1. tetragonal ErSF in P4/nmm, #129, (100)-oriented surface, slab thickness = 3.7 Å: v2-sregTM (remark: not the ground state) ionization potential (IP) 6.31 eV
2. SrCa2YSe4 in P2/m, neutral Ca-on-Se antisite (next to 3 Ca, 2 Sr and 1 Y), 32-atom cell, from the pure elements: GGA-PBEsol defect formation energy 7.12 eV
3. tetragonal La2BiO2 in I4/mmm, #139: r2SCAN meta-GGA density of states within about 0.4 eV of the Fermi energy 0.165 states/eV per atom
4. orthorhombic Ba4Zn3Al in Pmm2, #25: GAM (remark: doubtful: it includes the strain energy of another functional's geometry) formation energy 0.25 eV/atom